At the TPSS level, TaNbCN (P3m1) (remark: doubtful: it includes the strain energy of another functional's geometry) shows an energy of mixing from TaNbN2 and TaNbC2 in the P-6m2 structure of -31.33 meV/atom.